First-principles data

NiRu2 (space group P-3m1); MACE-MPA-0 (machine-learned potential); bulk elastic modulus: 246 GPa
AlScY2O6 (space group R3); MACE-MPA-0 (machine-learned potential); bulk elastic modulus: 138 GPa